Computed values

Within DD-PBE0 on HSE06 geometries, Be on Si's site next to Be on Si's site in 4H-SiC (space group P63mc) (4H polytype, charge -1, spin 1/2, on the hexagonal site of Si and the hexagonal site of Si, about C1 symmetry, nucleus: Si with 4 C at 1.86 to 1.90 Å, 1.86 Å from the atom with the most spin) (remark: the isotropic part lacks core polarization) is found to have an isotropic ²⁹Si hyperfine coupling a of 21.9 MHz and an axial ²⁹Si hyperfine coupling b (A∥ = a + 2b) of 0.70 MHz.